Computed values

Si3N4 film on the Si(001) substrate, N atom (bonded to 2 Si at 1.63 to 1.65 Å with an angle of 127°; 0.0 Å from the defect's centre; 0.3 Å into the amorphous Si3N4 from the interface) at an N dangling bond (backed by two Si) (charge -1; 0.3 Å into the amorphous Si3N4 from the interface) in a stack by PBEsol ΔSCF on HSE06 geometries (remark: atoms' shifts narrowly missed their lab check; one small model of the interface) -> N 1s chemical shift relative to the same atom in the absence of the defect -2.67 eV, N 1s core-level shift in the initial-state approximation, with respect to the same atom in the absence of the defect -2.07 eV, final-state contribution to the N 1s core-level shift relative to the same atom without the defect -0.60 eV
β-Si3N4(0001) with 6.0 NH2 and 6.0 NH per nm², N atom (in C4H13N2Si; bonded to 2 C and Si; one of 2 alike) of the adsorbed product of the step N-H* + SiH(NMe2)3 → N-SiH(NMe2)2* + HNMe2, coverage 0.67 per nm² by r²SCAN ΔSCF on r²SCAN+rVV10 geometries (remark: not checked against measurements; the product may have lower forms) -> N 1s binding energy shift with respect to N bound to 2 C and one Si in gaseous tris(dimethylamino)silane -1.09 eV, initial-state contribution to ΔEB(N 1s), referenced to the N site with one Si and 2 C neighbors in HSi[N(CH3)2]3(g) -0.25 eV, final-state (screening) part of the N 1s shift (relative to N bonded to 2 C and Si in gaseous SiH(NMe2)3) -0.84 eV
hydroxylated α-cristobalite SiO2(101) (single silanols, 4.9 OH/nm²), N atom (in C8H26N4Zr; bonded to H, 2 C and Zr; donating an H bond to O) of reacted Zr(NMe2)4 (turned into C8H26N4Zr (with H2 from the slab, on O)), θ = 0.61 nm⁻² by HSE06 ΔSCF on r²SCAN+rVV10 geometries (remark: not checked against measurements; other products may be lower) -> core-level shift (CLS) of N 1s relative to N with 2 C and one Zr as bonded neighbours in the isolated Zr(NMe2)4 molecule 1.85 eV
clean Ir(111), N atom (bonded to N, and to Ir of the surface) of intact adsorbed N2, θ = 0.98 nm⁻² by r²SCAN ΔSCF on r²SCAN+rVV10 geometries (remark: not checked against measurements) -> N 1s BE shift vs. N bound to N in N2(g), with the adsorbate-free surface's work function added -3.66 eV, nitrogen 1s binding energy shift excluding final-state relaxation (measured from N bonded to one neighbouring N in N2 vapour, aligned to the vacuum level by adding the adsorbate-free work function) 1.69 eV, final-state effect on the nitrogen 1s core-level shift from nitrogen bonded to another N atom in an isolated N2 molecule after vacuum-level alignment with the adsorbate-free surface's work function -5.35 eV
wurtzite aluminum nitride, Y_Al center, charge 0, atom: N with 3 Al at 1.85 to 1.86 Å and 1 Y at 2.16 Å, 2.2 Å from the defect by r²SCAN ΔSCF (remark: such values missed their lab check) -> ΔEB(N 1s) relative to the perfect crystal -0.59 eV, initial-state N 1s binding-energy shift with respect to the pristine crystal -0.49 eV, final-state contribution to the N 1s core-level shift relative to the perfect crystal -0.10 eV
distorted, bare (100) slab of cubic TaN, N atom (in C3H10NSi; bonded to H and Si, and to Ta of the surface) of reacted SiMe3(NHSiMe3) (split into C3H10NSi (on Ta) and C3H9Si (on Ta)), θ = 0.65 nm⁻² by PBEsol ΔSCF on r²SCAN+rVV10 geometries (remark: not checked against measurements; the thin slab distorts; the surface is metastable, as it has a lower form; the slab is probably too thin, so it may be 0.4 eV off; other products may be lower) -> core-level N 1s binding-energy shift (relative to N bonded to H and 2 Si in gaseous SiMe3(NHSiMe3), after adding the adsorbate-free surface's work function) -2.38 eV
Si4O5N2 film on the Si(001) substrate, N atom (bonded to 3 Si at 1.74 to 1.79 Å; 2.6 Å from the defect's centre; 0.3 Å into the amorphous Si4O5N2 from the interface) at an O vacancy (charge 0; 2.7 Å into the amorphous Si4O5N2 from the interface) in a stack by PBEsol ΔSCF on HSE06 geometries (remark: atoms' shifts narrowly missed their lab check; one small model of the interface) -> N 1s chemical shift relative to the same atom in the absence of the defect 0.04 eV, N 1s core-level shift in the initial-state approximation, with respect to the same atom in the absence of the defect 0.21 eV, final-state contribution to the N 1s core-level shift relative to the same atom without the defect -0.17 eV
pristine surface of amorphous InGaZnO4, N atom (bonded to 2 C and Zr, and to Zn of the surface) of intact adsorbed ZrCp(NMe2)3, θ = 0.86 nm⁻² by r²SCAN ΔSCF on r²SCAN+rVV10 geometries (remark: not checked against measurements; one small patch, and a learned potential made the glass; at best metastable, as a reacted form is lower) -> shift in N 1s binding energy from that of N bonded to 2 C and Zr in tris(dimethylamido)cyclopentadienylzirconium vapour 1.64 eV, initial-state part of the N 1s shift (relative to N bonded to 2 C and Zr in gaseous ZrCp(NMe2)3) 2.71 eV, final-state (screening) part of the N 1s shift (relative to N bonded to 2 C and Zr in gaseous ZrCp(NMe2)3) -1.07 eV
a-Al2O3 (7.2 OH/nm²), N atom (bonded to 3 H, and to Al of the surface) of intact adsorbed NH3, θ = 0.90 nm⁻² by HSE06 ΔSCF on r²SCAN+rVV10 geometries (remark: not checked against measurements; one small patch, and a learned potential made the glass; the surface is metastable, as it has a lower form) -> nitrogen 1s core-electron binding energy shift (ΔCEBE) from N bonded to 3 H in gaseous NH3 1.26 eV
(111)-oriented CoSi2 with a bare surface ending in the atomic planes Si, Co, Si, N atom (in C6H16NSi; bonded to 2 C and Si, and to Si of the surface) of reacted SiH3(NiPr2) (split into C6H16NSi (on Co and Si) and H (on Co and Si)), θ = 0.91 nm⁻² by PBEsol ΔSCF on r²SCAN+rVV10 geometries (remark: not checked against measurements; other products may be lower) -> vacuum-referenced N 1s BE shift (adsorbate-free substrate's work function added) from the gas-phase SiH3(NiPr2) value for N with bonds to 2 C and Si -0.04 eV
wurtzite GaN [P63mc], P on N's site next to interstitial Ga, charge +3, atom: N with 5 Ga at 1.98 to 2.11 Å, 2.0 Å from the defect by PBEsol ΔSCF on r²SCAN geometries (remark: such values missed their lab check) -> ΔEB(N 1s) relative to the perfect crystal 1.68 eV
hydroxylated bixbyite In2O3(111) surface with 3.4 bridging OH groups per nm², N atom (in C6H6N; bonded to H and C, and to In of the surface) of the adsorbed product of the step OH* + aniline → NHPh* + H2O, θ = 0.56 nm⁻² by PBEsol ΔSCF on r²SCAN+rVV10 geometries (remark: not checked against measurements; the product may have lower forms) -> N 1s BE shift (ref. N bonded to 2 H and C in PhNH2 gas) -3.36 eV